Calculated properties

We ran r2SCAN molecular dynamics on one impact of a neutral 35 eV Ar atom on surface obtained by adding 10.2 Cl atoms per nm² to pristine Si(100) with tilted dimers in p(2×2) order (perpendicular incidence, path 1.55 Å from one Cl lying 0.7 Å below the top and 1.81 Å from a second Cl lying 1.9 Å below the top, slab temperature 0 K) (remark: one trajectory, not a mean) and found that its max. Ar depth relative to the highest host atom (positive below, negative above) is 4.49 angstrom, its r_min(projectile–Cl) over the trajectory is 1.83 angstrom, its r_min(projectile–Si) over the trajectory is 1.88 angstrom, its max. recoil energy (target Si atoms) is 2.11 eV and its max. recoil energy (target Cl atoms) is 6.40 eV.
We ran r2SCAN+rVV10 on the antipolar Pbca phase of Hf0.5Zr0.5O2 with 12.5% Ce substitution on the cation sublattice (epitaxially strained to the (111) plane of the polar phase at -2% biaxial strain, in its own lowest-energy orientation, single Hf14Zr14Ce4O64 SQS) and found that its effective coordination number of Ce is 6.8, its mean Ce bond length is 2.256 angstrom, its effective coordination number of Hf is 6.8, its mean Hf bond length is 2.127 angstrom, its effective coordination number of Zr is 6.8 and its mean Zr bond length is 2.140 angstrom.
When an O atom (in C2H3O2; bonded to C, and to Zn of the surface; one of 2 alike) of reacted acetic acid (split into C2H3O2 (on Zn) and H (on F)) on fluorinated wurtzite ZnO(0001), with 5.6 bridging F per nm² (areal coverage of 0.92 per square nanometer) is calculated with r2SCAN on r2SCAN+rVV10 geometries (remark: the slab has an unscreened polarization field; other products may be lower), the ground-state Bader charge of O is -1.28 e, the atoms-in-molecules (AIM) charge on O with the core vacancy present and its charge counted is -0.75 e, the Bader electrons gained by the adsorbate upon core-hole creation (overestimates the charge transfer) is 0.22 and the full span of initial-state O 1s XPS shifts within the set of like atoms (highest − lowest) is 0.12 eV.
We ran ωB97M-V//ωB97X-D3(BJ) on the gas-phase protolysis ScCp2Cl + N2H4 → Sc(NH2NH)Cp2 + HCl (remark: this method missed its lab check on transition metals' reaction enthalpies) and found that its molar reaction enthalpy Δ_rH at T = 298 K is 83.8 kJ mol⁻¹, its Gibbs free energy of reaction at 100 °C and 1 bar is 96.2 kJ mol⁻¹, its Gibbs free energy of reaction at 200 °C and 1 bar is 99.0 kJ mol⁻¹, its Gibbs free energy of reaction at 300 °C and 1 bar is 101.5 kJ mol⁻¹ and its Gibbs free energy of reaction at 400 °C and 1 bar is 103.8 kJ mol⁻¹.
We ran r2SCAN on HSE06 geometries on Co on Si's site in Si2N2O (space group Cmc21) (charge -2, spin 3/2, about C1 symmetry, nucleus: N with 2 Si at 1.65 Å and 1 Co at 1.96 Å, 1.96 Å from the atom with the most spin, the lower in isotropic coupling's size of 2 such) (remark: in a test radical the isotropic part was over 25% off the all-electron value) and found that its ¹⁴N isotropic hyperfine coupling constant is 5.76 MHz and its dipolar hyperfine coupling T of ¹⁴N (A∥ = A_iso + 2T) is 0.89 MHz.
We ran LC-ωPBE-D3(BJ)/SMD//B3LYP-D4 on HCl attack on a GaCl2(H2O)-NH2 cluster representing GaN with Ga–N bond rupture in aqueous medium (3 extra explicit H2O, [preassociated etchant] = 1 M, via initial coordination of the entering group to the metal) (remark: this method missed its lab check; includes the metal's uptake of water; the metal may hold too few waters) and found that its free energy of the second transition state (Ga–N bond breaking and hydrogen transfer) with respect to the isolated reactants at 25 °C is 34.2 kJ mol⁻¹.
We ran PBEsol on nitrogen interstitial at the coincident-site interface joining RuAl(110) to the O-terminated α-quartz-type SiO2(0001) face (1.26 nm² of interface per solute atom, surface cell ratio 10:6, relative rotation 0°, residual SiO2 strain 1.1% / -1%) (remark: the same calculation in r2SCAN missed its lab check; an idealized interface, with no sites tried inside the SiO2; the partner has distorted; the interface was relaxed in a higher electronic state; the conductor would break within itself first; the fracture surfaces are metastable; the bare oxygen-rich face may have a lower form) and found that its Rice-Wang ΔW_sep per solute, solute retained on the cleaved RuAl surface (< 0 embrittling) is 0.21 eV.
We ran r2SCAN+rVV10 on monoclinic ZrO2 of space group P21/c doped with La at a 3.12% cation-site fraction and Cl at a 1.56% anion-site fraction (unstressed, disorder represented by a single Zr31LaO63Cl quasirandom cell) (remark: not checked against measurements) and found that its E − E_Pca2_1 is -32.1 meV per formula unit.
We ran transition-state theory with Eckart tunneling on ωB97M-V//ωB97X-D3(BJ) on the metathesis reaction SiH2I2 + TiCl4 → SiHClI2 + TiHCl3 in the gas phase (remark: not checked against measurements; part of the path wasn't followed, so the barrier may be higher) and found that its common logarithm of the limiting high-pressure reaction probability per collision at 100 °C is -21.1, its common logarithm of the limiting high-pressure reaction probability per collision at 200 °C is -17.9, its common logarithm of the limiting high-pressure reaction probability per collision at 300 °C is -15.7 and its common logarithm of the limiting high-pressure reaction probability per collision at 400 °C is -14.2.
We ran HSE06 on a silicon dangling bond with three silicon neighbors after hydrogen addition, close to the interface of HfSiO4 with Si(001) (0.7 Å into the silicon from its upper (001) interface with HfSiO4 (interface 1)) (remark: one site in one model; a lower structure may be missing; this method missed its lab check) and found that its defect passivation energy with chemical potentials set by H2 molecules (Fermi energy at Si midgap, negative if exothermic) is -1.15 eV.
We ran transition-state theory on HSE06-D3(BJ)//r2SCAN+rVV10 with a ωB97M-V cluster correction on the etch step (*Ge)Ge(OH)3 + H2O(g) → *GeH + Ge(OH)4(g) (H2O breaking the last Ge-Ge back bond) on hydrogen-terminated germanium (111) with one Ge-H bond per top-layer atom (in-plane cell area of 1.25 nm²) (remark: r2SCAN+rVV10 missed its lab check on barriers) and found that its decadic logarithm of the barrier-crossing frequency per vacant site in s⁻¹ from the gas at 1 Torr and 25 °C is -23.6, its decadic logarithm of the barrier-crossing frequency per vacant site in s⁻¹ from the gas at 1 Torr and 250 °C is -12.7, its decadic logarithm of the barrier-crossing frequency per vacant site in s⁻¹ from the gas at 1 Torr and 600 °C is -6.8, its base-10 logarithm of the first-order rate constant in s⁻¹ for reaction of the adsorbed reactant at 25 °C is -19.9, its base-10 logarithm of the first-order rate constant in s⁻¹ for reaction of the adsorbed reactant at 250 °C is -6.1 and its base-10 logarithm of the first-order rate constant in s⁻¹ for reaction of the adsorbed reactant at 600 °C is 1.2.
When an O atom (bonded to 4 Zn; 2.81 Å from the defect) at an O vacancy (charge +2; the missing O was bonded to 2 Ga and 2 Zn; nearest metals Zn at 2.1 Å, Ga at 2.2 Å, Ga at 2.5 Å, Zn at 2.6 Å and Zn at 3.1 Å) in amorphous oxide of Ga and Zn in the atomic ratio 1:2 is calculated with HSE06 on r2SCAN geometries (remark: such values missed their lab check; a learned potential made the glass; includes a lasting rearrangement of the glass; the sign means little, as η is near 1), the electric quadrupole coupling constant C_Q of the O-17 nucleus is -0.84 MHz.
We ran ωB97M-V/SMD//B3LYP-D4 on the Al(OH)2(H2O)-PH2 + H2O2 reaction in water (Al–P bond oxidation, cluster model of AlP) (3 additional explicit water molecules, 1 M etchant, stepwise oxidation) (remark: this method missed its lab check; includes the metal's uptake of water; the metal may hold too few waters) and found that its complexation free energy at 25 °C (reactant complex minus separated reactants) is -6.5 kJ mol⁻¹, its ΔG(TS1) vs. separated reactants (H transfer, 25 °C) is 42.3 kJ mol⁻¹, its ΔG(INT1) relative to the separated reactants, bond intact and no new ligand but water on the metal, 25 °C is -18.4 kJ mol⁻¹, its ΔG‡(TS2) with respect to the separated reactants for Al–O bond formation at 25 °C is -15.5 kJ mol⁻¹, its Gibbs free energy change at 25 °C from the separated reactants to the second intermediate, with the bond intact and a new non-water ligand on the metal center is -32.7 kJ mol⁻¹ and its TS3 Gibbs energy vs. free reactants (2 H transfers, 25 °C) is -13.2 kJ mol⁻¹.
We ran RPBE on NH2 on an initially clean (100) surface of TiC (associative (non-dissociative) adsorption at 0.82 nm⁻²) and found that its closest bonding distance of adsorbate N to surface Ti is 2.19 angstrom.
When Mg_Al-Ga_Al in alpha-aluminum(III) oxide (spin-1 center in the +1 charge state, symmetry close to C1) is calculated with r2SCAN on HSE06 geometries, the combined contribution of all aluminum atoms to the net spin magnetisation is -0.04 electrons, the combined contribution of all gallium atoms to the net spin magnetisation is 0.00 electrons, the combined contribution of all magnesium atoms to the net spin magnetisation is 0.00 electrons and the combined contribution of all oxygen atoms to the net spin magnetisation is 2.04 electrons.
When an ordered alloy with As on 1 of 16 Mo sites in Mo (space group Im-3m) (neutral Mo15As cell of symmetry Pm-3m, in tension along [100], other stresses relaxed) is calculated with r²SCAN (remark: not checked against measurements; earlier instabilities weren't tested), the ideal tensile strength σ_ideal at the first Cauchy stress maximum is 24.9 GPa, the engineering tensile strain at peak stress is 13.4 % and the ideal tensile strength change (σ_alloy − σ_host)/σ_host is -21.2 %.
When the Ir_Co defect 3.0 Å beneath the Co/Si-terminated (100) surface of CoSi is calculated with RPBE on rescaled rev-vdW-DF2 geometries (remark: the same calculation in rev-vdW-DF2 missed its lab check on pure metals), the energy of segregation from the corresponding site 4.3 Å deep to this site (negative if favorable) is -0.09 eV.
When the In primary knock-on atom (PKA) in InP (indium monophosphide) (space group F-43m, #216) (T = 0 K, 144 atoms, CN = 4 (P), initial velocity along [-1 -0.72 0.65], 11° off the PKA→bonded neighbor vector, impact parameter b = 0.5 Å to P 2.5 Å ahead) is calculated with r2SCAN molecular dynamics (remark: not checked against measurements), the excess energy of the relaxed damaged cell over the undamaged cell following a recoil of 17.2 eV is 6.05 eV.
When an O atom (bonded to 2 Ga and 2 Zn; 2.80 Å from the defect) at interstitial H (charge -1; as H on metal; nearest metals Ga at 1.6 Å, Ga at 2.7 Å, Ga at 2.9 Å, Zn at 3.2 Å and Zn at 3.4 Å) in amorphous In-Ga-Zn oxide (In:Ga:Zn = 1:2:1) is calculated with HSE06 on r2SCAN geometries (remark: such values missed their lab check; a learned potential made the glass; usually not the lowest form at this charge), the electric quadrupole coupling constant C_Q of the O-17 nucleus is 1.80 MHz.
We ran harmonic transition-state theory on r2SCAN+rVV10//rev-vdW-DF2 on the reaction ZrHCpCl2* → ZrCpCl2* + H* on Al-terminated D023-ZrAl3(110) (remark: the same calculation in rev-vdW-DF2 missed its lab check on barriers) and found that its log10(k_f/s⁻¹) at 200 °C is 8.7, its log10(k_f/s⁻¹) at 300 °C is 9.5, its log10(k_f/s⁻¹) at 400 °C is 10.1 and its log10(k_rev/s⁻¹) at 300 °C, per site at unit coverages is 10.6.
When the cleavage of the Si–Si bond in the Si cluster model SiH(SiH3)2-SiH3 by aqueous F⁻ (microsolvated by 4 extra waters, 1 mol/L etchant, associative route, not the most favorable path found) is calculated with DLPNO-CCSD(T)/CBS//B3LYP-D4 plus ωB97M-V/SMD solvation (remark: this method missed its lab check), the Gibbs free energy barrier at 25 °C (largest rise from the reactants or any preceding minimum) is 125.1 kJ mol⁻¹.
We ran RPBE on rescaled r2SCAN geometries on an excess carbon atom in a-Ru37Ta37N26 (in one cell, at the highest saddle of the easiest endless path, with nearby atoms Ru 1.85, Ru 1.87, Ta 2.30, Ta 2.50, Ta 2.51 Å away, without zero-point energy) (remark: not checked against measurements; a cell of the glass isn't fully settled; the settled glass's own saddles weren't calculated, which makes the barrier unsure; for H in metallic glasses such barriers are mostly above the measured ones; a learned potential made the glass) and found that its permeation activation energy per atom relative to diamond is 1.51 eV and its diffusion activation energy is 2.00 eV.
When Hg on Ga's site in beta-Ga2O3 (space group C2/m) (charge +1, spin 1, on the Ga site with 6 O at a mean 2.00 Å, about Cs symmetry, nucleus: O with 3 Ga at 1.89 to 2.13 Å and 1 Hg at 2.14 Å, 2.14 Å from the atom with the most spin) is calculated with HSE06, the integrated p spin density inside the atomic PAW sphere is 0.241 electrons.
When InGaZnO4 in the R3m structure with 25% B occupancy of the Zn positions (dopant density 3.1×10²¹ cm⁻³) (crystalline, Ga and Zn in distinct layers, ordered neutral dopants, lattice constants fixed at pristine r2SCAN values, dopant site symmetry m, SOC neglected) is calculated with TASK on r2SCAN geometries (remark: not checked against measurements; the host is distorted throughout the cell; another form is close in energy, and other methods may prefer it), the conduction-band shift ΔE_c relative to the undoped crystal, aligned at the host cores is -0.210 eV, the spectral weight retained by the conduction band edge is 92 % and the B contribution to the conduction band minimum is 1.0 %.